Simulation summary

| formula | symmetry | functional | result |
|---|---|---|---|
| Sc2Zr2Ag | I4/mmm | r²SCAN | density of states within about 0.2 eV of the Fermi level 1.207 states/eV per atom; Drude plasma energy (mean over directions) 3.632 eV; Drude plasma energy (in the basal plane) 3.882 eV; Drude plasma energy (along c) 3.072 eV; resistivity times mean free path, ρλ (mean over directions) 11.77 10⁻¹⁶ Ω m²; resistivity times mean free path, ρλ (in the basal plane) 10.53 10⁻¹⁶ Ω m² |
| Sn2RuIrCa | I-4m2, No. 119 | GGA-PBEsol | volume 21.4 Å³/atom |
| Sn2BeMgP2As2 | P1, No. 1 | SevenNet-0 (machine-learned potential) | energy of formation -0.25 eV/atom |
| Al3Ga5P8 | R3m, No. 160 | GGA-PBEsol | lowest optical phonon at the zone centre (negative if imaginary) 41.34 cm⁻¹; mean electronic relative permittivity 9.716; mean lattice thermal conductivity at 300 K 46.06 W/(m K); lattice thermal conductivity across the c axis at 300 K 54.26 W/(m K); lattice thermal conductivity along the c axis at 300 K 29.66 W/(m K); mean lattice thermal conductivity at 300 K with a single isotope of each element 48.17 W/(m K) |